With r²SCAN, we obtain for ZrSnGeSiO8 (space group No. 1) (remark: doubtful: it includes the strain energy of another functional's geometry) a ΔH_mix relative to Sn2GeSiO8 (C2) and Zr2GeSiO8 (C2) of 15.23 meV per atom.